Simulation summary

HSE predicts that a pair made of titanium incorporated on the aluminum sublattice and oxygen incorporated on the nitrogen sublattice (Ti_Al–O_N) in 2H-aluminum nitride (charge -1, spin 3/2, about C1 symmetry, nucleus: Al with 4 N at 1.81 to 1.90 Å, 3.2 Å from the atom with the most spin) (remark: the isotropic part lacks core polarization) has an isotropic component of the aluminum-27 hyperfine interaction of 12.4 MHz and a ²⁷Al anisotropic hyperfine constant b (A∥ = a + 2b) of 0.78 MHz.